{"compound": "Cu2Pd8Sb", "space_group": "C2/m, #12", "method": "DFT (r2SCAN)", "mean Pd Bader volume [Å^3]": 15.5, "mean Cu Bader volume [Å^3]": 11.4, "mean Sb Bader volume [Å^3]": 16.2}
{"compound": "Au7Ag5", "space_group": "C2/m, #12", "method": "DFT (r2SCAN)", "mean Ag Bader volume [Å^3]": 15.7, "mean Au Bader volume [Å^3]": 18.6}
{"compound": "NpGa3", "space_group": "Pm-3m", "method": "DFT (r2SCAN)", "mean Np Bader volume [Å^3]": 20.9, "mean Ga Bader volume [Å^3]": 18.8}
{"compound": "C4H6CoN14", "space_group": "P-1, #2", "method": "r²SCAN+rVV10", "mean Co Bader volume [Å^3]": 9.2, "mean C Bader volume [Å^3]": 8.0, "mean N Bader volume [Å^3]": 12.4, "mean H Bader volume [Å^3]": 5.2}
{"compound": "Fe4Ti3P4", "space_group": "Immm, #71", "method": "DFT (r2SCAN)", "mean Ti Bader volume [Å^3]": 9.4, "mean Fe Bader volume [Å^3]": 10.6, "mean P Bader volume [Å^3]": 15.8}
{"compound": "C4H8F4MoN2O4Zn", "space_group": "P3121, #152", "method": "r²SCAN+rVV10", "mean F Bader volume [Å^3]": 14.2}
{"compound": "Ac2YRb3S6", "space_group": "C2/m, #12", "method": "r²SCAN+rVV10", "mean Rb Bader volume [Å^3]": 28.6, "mean Y Bader volume [Å^3]": 15.1, "mean Ac Bader volume [Å^3]": 25.1, "mean S Bader volume [Å^3]": 36.1}
{"compound": "BiLaSr2O6", "space_group": "R-3, #148", "method": "DFT (r2SCAN)", "mean Sr Bader volume [Å^3]": 17.9, "mean La Bader volume [Å^3]": 18.4, "mean Bi Bader volume [Å^3]": 12.5, "mean O Bader volume [Å^3]": 15.8}
{"compound": "ZnIr4Ti3", "space_group": "Pmma, #51", "method": "DFT (r2SCAN)", "mean Ti Bader volume [Å^3]": 8.7, "mean Ir Bader volume [Å^3]": 20.0, "mean Zn Bader volume [Å^3]": 10.5}
{"compound": "Eu2Sr2SbAsO", "space_group": "I4mm, #107", "method": "r²SCAN+rVV10", "mean Sr Bader volume [Å^3]": 21.7, "mean Eu Bader volume [Å^3]": 19.8, "mean Sb Bader volume [Å^3]": 52.2, "mean As Bader volume [Å^3]": 44.6, "mean O Bader volume [Å^3]": 14.7}
{"compound": "Y6BiP2Se3", "space_group": "C2/m", "method": "r²SCAN+rVV10", "mean Y Bader volume [Å^3]": 15.9, "mean Bi Bader volume [Å^3]": 39.0, "mean P Bader volume [Å^3]": 31.4, "mean Se Bader volume [Å^3]": 32.8}
{"compound": "Ir9W2Ti", "space_group": "P4/mmm, #123", "method": "DFT (r2SCAN)", "mean Ti Bader volume [Å^3]": 8.5, "mean W Bader volume [Å^3]": 11.9, "mean Ir Bader volume [Å^3]": 15.7}
{"compound": "Bi9I2", "space_group": "P21/m, #11", "method": "r²SCAN+rVV10", "mean Bi Bader volume [Å^3]": 35.4, "mean I Bader volume [Å^3]": 44.9}
{"compound": "Pd2RhSrB", "space_group": "P4/mmm, #123", "method": "DFT (r2SCAN)", "mean Sr Bader volume [Å^3]": 15.6, "mean Rh Bader volume [Å^3]": 19.2, "mean Pd Bader volume [Å^3]": 18.8, "mean B Bader volume [Å^3]": 7.5}
{"compound": "CoHf2As2", "space_group": "P63/mmc, #194", "method": "DFT (r2SCAN)", "mean Hf Bader volume [Å^3]": 13.9, "mean Co Bader volume [Å^3]": 12.9, "mean As Bader volume [Å^3]": 22.0}
{"compound": "Zn3RuY4", "space_group": "Pmmm, #47", "method": "DFT (r2SCAN)", "mean Y Bader volume [Å^3]": 16.7, "mean Ru Bader volume [Å^3]": 29.4, "mean Zn Bader volume [Å^3]": 26.1}
{"compound": "Rh9CrV2", "space_group": "P4/mmm, #123", "method": "DFT (r2SCAN)", "mean V Bader volume [Å^3]": 9.1, "mean Cr Bader volume [Å^3]": 9.7, "mean Rh Bader volume [Å^3]": 14.9}
{"compound": "Ni4Mg8Ca", "space_group": "I4/mmm, #139", "method": "DFT (r2SCAN)", "mean Ca Bader volume [Å^3]": 14.9, "mean Mg Bader volume [Å^3]": 8.5, "mean Ni Bader volume [Å^3]": 36.5}
{"compound": "MnPrSi2", "space_group": "Cmcm, #63", "method": "DFT (r2SCAN)", "mean Pr Bader volume [Å^3]": 20.3, "mean Mn Bader volume [Å^3]": 14.0, "mean Si Bader volume [Å^3]": 20.6}
{"compound": "Y2Sc3Ge4", "space_group": "Pnma", "method": "DFT (r2SCAN)", "mean Y Bader volume [Å^3]": 16.6, "mean Sc Bader volume [Å^3]": 11.9, "mean Ge Bader volume [Å^3]": 30.4}
{"compound": "Fe2Y2C3", "space_group": "C2/m, #12", "method": "DFT (r2SCAN)", "mean Y Bader volume [Å^3]": 13.8, "mean Fe Bader volume [Å^3]": 10.1, "mean C Bader volume [Å^3]": 13.0}
{"compound": "AuPd6Ba2B", "space_group": "R-3m, #166", "method": "DFT (r2SCAN)", "mean Ba Bader volume [Å^3]": 24.9, "mean Pd Bader volume [Å^3]": 20.0, "mean Au Bader volume [Å^3]": 24.2, "mean B Bader volume [Å^3]": 6.4}
{"compound": "Al6Au8Pd", "space_group": "R-3, #148", "method": "DFT (r2SCAN)", "mean Pd Bader volume [Å^3]": 20.9, "mean Au Bader volume [Å^3]": 24.7, "mean Al Bader volume [Å^3]": 6.5}
{"compound": "LiTeO2Cl", "space_group": "P21/m, #11", "method": "r²SCAN+rVV10", "mean Li Bader volume [Å^3]": 3.4, "mean Te Bader volume [Å^3]": 17.6, "mean Cl Bader volume [Å^3]": 33.7, "mean O Bader volume [Å^3]": 15.1}